With PET-OMat-S (machine-learned potential), we obtain for TiTa2Ru [No. 216] (at 9 gigapascals) a lowest zone-center optical phonon frequency (negative if imaginary) of 171.8 cm^-1.